At the mBEEF level, Pd2HfGe2 (I4/mmm) shows a density of states within about 0.2 eV of the Fermi level of 0.441 states/eV per atom. At the rSCAN level, TaTiWSi6 (Fmm2) shows a density of states within about 0.2 eV of the Fermi level of 0.244 states/eV per atom. According to DFT-PBEsol, IrNi (R-3m) has a density of states within about 0.2 eV of the Fermi level of 1.525 states/eV per atom, a mean Fermi velocity of 3.465 10⁵ m/s, a Drude plasma energy (mean over directions) of 7.543 eV, a Drude plasma energy (in the basal plane) of 7.632 eV, a Drude plasma energy (along c) of 7.360 eV and a resistivity times mean free path, ρλ (mean over directions) of 4.227 10⁻¹⁶ Ω m². At the DFT-r2SCAN level, Fr2ZnF5 (P4/mmm) (uniaxial [110] strain of -1%) (remark: doubtful: the average over energy may be far from the value at the Fermi level itself, and can even change the other way) shows a density of states within about 0.2 eV of the Fermi level of 0.879 states/eV per atom. According to MS-PBEl, Ni5Sn (Cmmm) has a density of states within about 0.2 eV of the Fermi level of 1.387 states/eV per atom. At the DFT-PBEsol level, NiAs-type aluminium arsenide (P63/mmc) shows a density of states within about 0.2 eV of the Fermi level of 0.214 states/eV per atom and a mean Fermi velocity of 6.399 10⁵ m/s. At the r²SCAN+SOC level, Au2CuSbSe4 (I-42m) (pressure: 2 GPa) shows a density of states within about 0.2 eV of the Fermi level of 0.406 states/eV per atom. According to DFT (LDA), PtAlF6 (C2/m) (same cell size and shape as PtInF6) (remark: doubtful: the average over energy may be far from the value at the Fermi level itself, and can even change the other way) has a density of states within about 0.2 eV of the Fermi level of 0.688 states/eV per atom. According to DFT-r2SCAN, Zr3Sn (Cmcm) (same cell size and shape as Ti3Sn) has a density of states within about 0.2 eV of the Fermi level of 0.573 states/eV per atom. At the DFT-r2SCAN level, Y2ZrP3 (I4/mmm) (-1% biaxial strain in the (001) plane) shows a density of states within about 0.2 eV of the Fermi level of 0.248 states/eV per atom, an energy relative to the unstrained cell of 3.744 meV/atom and a mean in-plane stress, positive in tension of -2.897 GPa. At the mBEEF level, AgCu2Ga (P-6m2) (same cell size and shape as AgCu2Al) shows a density of states within about 0.2 eV of the Fermi level of 0.211 states/eV per atom and a mean Fermi velocity of 10.24 10⁵ m/s. According to optB86b-vdW, NbPt2 (Fd-3m) has a density of states within about 0.2 eV of the Fermi level of 1.173 states/eV per atom.